cleavage of the Ta–O bond by aqueous OH⁻ in the TaO(OH)₂-OTaO(OH)₂ cluster model of Ta₂O₅, 3 extra explicit H2O, [etchant] = 1 M, hydrolysis pathway
functional: ωB97M-V/SMD//B3LYP-D4
remark: this method missed its lab check; the metal has fewer neighbors than in many solids, so may react far more easily than its film; the metal may hold too few waters; ωB97M-V's barriers on metals are below measured ones; forms with a further bridge, which can be much lower, were left out
activation free energy at 25 °C (largest rise from the reactants or any earlier minimum): 76.2 kJ mol⁻¹
per-bond log10 TST rate (rate in s⁻¹) for 1 M etchant at T = 25 °C: -0.6